Hf3NiPd2Al3 (P-62m)
functional: DFT (r2SCAN)
net magnetization: 0.00 Bohr magnetons per atom

Mo₂FeB₂ (P4/mbm)
functional: DFT (PBE)
net magnetization: 0.00 Bohr magnetons per atom

Mn₃Co₄Sn (Im3̄m)
functional: DFT (r2SCAN)
net magnetization: 1.63 Bohr magnetons per atom

FePO₄ (Pnma)
functional: DFT (r2SCAN)
net magnetization: 0.00 Bohr magnetons per atom

NaLi2F6 (C2/m)
functional: r2SCAN+rVV10
net magnetization: 0.00 Bohr magnetons per atom

LiV₂Cl₆ (P312)
functional: r2SCAN+U+rVV10
net magnetization: 0.00 Bohr magnetons per atom

CH₃NCl₅ (P3̄m1)
functional: r2SCAN+D4
net magnetization: 0.00 Bohr magnetons per atom

KBBr4 (Ama2)
functional: DFT (PBE)
net magnetization: 0.00 Bohr magnetons per atom

KMoF₄ (P4/mmm)
functional: r2SCAN+U
net magnetization: 0.00 Bohr magnetons per atom

Ti2SeBr4 (C2/m)
functional: r2SCAN+U+rVV10
net magnetization: 0.00 Bohr magnetons per atom

ScGa2 (P6/mmm)
functional: DFT (PBE)
net magnetization: 0.00 Bohr magnetons per atom

RbPaF₆ (P3̄1c)
functional: DFT (r2SCAN)
net magnetization: 0.00 Bohr magnetons per atom

PuHg2 (P6/mmm)
functional: hybrid DFT (HSE06)
net magnetization: 0.00 Bohr magnetons per atom

Cs2LiScCl6 (Fm-3m)
functional: DFT (r2SCAN)
net magnetization: 0.00 Bohr magnetons per atom

cubic SrF2 (Fm-3m)
functional: r2SCAN0
net magnetization: 0.00 Bohr magnetons per atom

PbAuI3 (C2/m)
functional: DFT (r2SCAN)
net magnetization: 0.00 Bohr magnetons per atom

HoTa₃WC₅ (P6₃mc)
functional: DFT (PBE)
remark: 4f moments left out
net magnetization: 0.00 Bohr magnetons per atom

Sr₂AlSbO₆ (Fm3̄m)
functional: DFT (r2SCAN)
net magnetization: 0.00 Bohr magnetons per atom

CsDySe₂ (P6₃/mmc)
functional: r2SCAN+rVV10
remark: 4f moments left out
net magnetization: 0.00 Bohr magnetons per atom

GdYI6 (R3)
functional: r2SCAN+rVV10
net magnetization: 0.88 Bohr magnetons per atom

CaNiIr (Imma)
functional: DFT (r2SCAN)
net magnetization: 0.07 Bohr magnetons per atom

Ti2NbMo2Sb4 (C2/m)
functional: DFT (r2SCAN)
net magnetization: 0.00 Bohr magnetons per atom

tetragonal spinel MgMn₂O₄
functional: r2SCAN+U
net magnetization: 0.00 Bohr magnetons per atom
experiment: MgMn2O4 (phase not stated): saturation moment per atom = 0.029 μB (4.2 K, approximate)

Mg₃Ru (P4/mmm)
functional: DFT (r2SCAN)
net magnetization: 0.00 Bohr magnetons per atom